formula	case	method	remark	result
amorphous InGaZnO4	O atom (bonded to 2 In and 2 Ga; 2.86 Å from the defect) (the higher in shift of 2 such) at an O vacancy holding one H (charge -1; as H on metal; the missing O was bonded to 3 In and 1 Zn; nearest metals Zn at 1.5 Å, Zn at 1.7 Å, Zn at 1.8 Å, Zn at 2.4 Å and Zn at 3.2 Å)	r2SCAN	not checked against measurements; a learned potential made the glass; metals trap two of the electrons, and in HSE06 such forms are almost never as stable as charge +1; includes a lasting rearrangement of the glass; without the cell's charged background, about 0.2 eV higher per unit of positive charge; with the core hole its sign may differ	initial-state oxygen 1s core-electron binding energy minus its mean value in the film without defects 0.36 eV; O 1s binding energy shift without final-state effects, relative to the same atom in the absence of the defect 0.24 eV
H2O* + I* → HI* + OH* on Si-terminated NbSi2(10-12)	-	rev-vdW-DF2	not checked against measurements	reaction energy with each species adsorbed separately 0.53 eV